r²SCAN run on trigonal CaPdSeO₆ in #149 finished: mean atomic volume = 12 Å³ per atom